Simulation summary

Task: estimate the harmonic transition-state theory on r²SCAN+rVV10//rev-vdW-DF2 result for Al(CH3)F2* dissociation into AlF2* and CH3* on Mo(111) (remark: the same calculation in rev-vdW-DF2 missed its lab check on barriers).
Answer: lg(k_fwd/s⁻¹) at 200 °C 6.4, lg(k_fwd/s⁻¹) at 300 °C 7.5, lg(k_fwd/s⁻¹) at 400 °C 8.3, common logarithm of the rate constant of the back reaction in s⁻¹ per site, at 300 °C and unit coverages 9.1 and log₁₀ of the surface reaction probability per collision from the gas phase at 300 °C 0.0

Q: What does harmonic transition-state theory on rev-vdW-DF2 give for CH3CO* → CH3C* + O* on Ru(10-15) (remark: this method missed its lab check on barriers)?
A: The lg(k_fwd/s⁻¹) at 200 °C is 7.0, the lg(k_fwd/s⁻¹) at 300 °C is 8.0, the lg(k_fwd/s⁻¹) at 400 °C is 8.7 and the common logarithm of the rate constant of the back reaction in s⁻¹ per site, at 300 °C and unit coverages is -1.1.